alpha-quartz GeO2 in P3121, Hf on Ge's site next to N on O's site | PBE0 | binding energy of the complex for Hf_Ge^{0} + N_O^{+} → (Hf_Ge-N_O)^{+} (isolated defects minus complex): 0.24 eV | binding energy of the complex for Hf_Ge^{0} + N_O^{0} → (Hf_Ge-N_O)^{0} (isolated defects minus complex): -0.52 eV | binding energy of the complex for Hf_Ge^{0} + N_O^{-} → (Hf_Ge-N_O)^{-} (isolated defects minus complex): -0.62 eV
InAsSe3 in C2/m, Sn on As's site, in the growth that favours it most | r²SCAN+rVV10 with HSE06 band edges (remark: further charges may be stable) | E_form at the VBM (q = +1): 0.13 eV | E_form at the VBM (q = 0): 0.56 eV | E_form at the VBM (q = -1): 0.95 eV